Q: What does PBE0 give for MoSSe in No. 187 (biaxially strained by +1% in the (0001) plane)?
A: The calculated smallest direct gap is 1.832 eV.

Task: estimate the DFT (r2SCAN) result for TaW$_2$Mo$_2$ in No. 12 (biaxially strained by -0.8% in the (001) plane).
Answer: maximum first-shell Mo–neighbour separation r$_{max}$ 2.793 angstrom and lattice strain perpendicular to the (001) planes 0.798 %

Q: What does DFT (r2SCAN) give for SnSi$_3$O$_8$ in No. 115 (remark: doubtful)?
A: The hole effective mass m$_h$* harmonically averaged over directions is 2.342 m₀.

Q: What does DFT (PBE) give for Au$_3$Ga in No. 221?
A: The compression modulus is 122 GPa.

Task: estimate the PET-OMAD-S (machine-learned potential) result for CaLiAs in P-62m.
Answer: G$_H$ 36.94 GPa, Young's modulus (Voigt–Reuss–Hill average) 87.25 GPa, C$_{11}$ 83.19 GPa, C$_{12}$ 19.14 GPa, C$_{13}$ 25.91 GPa and C$_{33}$ 105.9 GPa

Task: estimate the DFT (PBEsol) result for AuAg$_9$InSn in No. 99 (+2% uniaxial deformation along [001]).
Answer: electronic DOS in a window of about ±0.4 eV centered on the Fermi energy 0.287 states/eV per atom, strain energy 0.661 meV per atom and stress along the uniaxial loading direction (positive for tension) 0.739 GPa

Task: estimate the DFT (PBEsol) result for Pb2TiNbO6 in P4/mmm.
Answer: electronic DOS in a window of about ±0.2 eV centered on the Fermi energy 0.268 states/eV per atom

Task: estimate the PBE+D3(BJ) result for Bi$_3$SbTe$_6$ in No. 160 (biaxially strained by +1% in the (001) plane).
Answer: unit-cell parameter c 59.70 angstrom, density ρ 7.538 g cm⁻³, ⟨d$_{NN}$⟩ 3.092 angstrom, shortest Sb–X distance (X in the first shell) 3.029 angstrom, maximum first-shell Sb–neighbour separation r$_{max}$ 3.173 angstrom and lattice strain perpendicular to the (001) planes -1.088 %

Task: estimate the DFT (r2SCAN) result for Al$_3$NAsSb in No. 156.
Answer: electronic DOS in a window of about ±0.2 eV centered on the Fermi energy 0.131 states/eV per atom

Q: What does SevenNet-0 (machine-learned potential) give for α-LiAlO2 in R-3m (remark: without LO-TO splitting)?
A: The maximum zone-center phonon frequency (no LO-TO splitting) is 665 cm^-1.

Q: What does PBEsol0 give for HfSnS$_2$Se$_2$ in No. 156 (biaxially strained by -3% in the (0001) plane)?
A: The calculated band gap is 1.69 eV.

Task: estimate the HSE06@PBE result for HfZr$_2$SiO$_8$ in No. 82.
Answer: calculated band gap 6.13 eV

Task: estimate the PBE+D3(BJ) result for WMo2ReS8 in P-6m2 (+3% uniaxial strain along [11-20]).
Answer: electronic DOS in a window of about ±0.4 eV centered on the Fermi energy 0.267 states/eV per atom, strain energy 7.340 meV per atom and stress along the uniaxial loading direction (positive for tension) 4.307 GPa

Task: estimate the DFT-LDA result for NaLiMg$_2$F$_6$ in No. 38 (under an applied pressure of 5 GPa).
Answer: hole effective mass m$_h$* harmonically averaged over directions 2.123 m₀

Q: What does DFT (PBE) give for Ba2HgFeS4 in P4/mmm (+0.5% biaxial strain in the (110) plane)?
A: The total density of states (TDOS) at E$_F$ is 0.312 states/eV per atom, the spin polarization around the Fermi energy is -79.04 % and the highest spin moment of any atom is 2.984 μB.

Q: What does DFT (r2SCAN) give for CdBeSSe in No. 156?
A: The calculated smallest direct gap is 1.555 eV.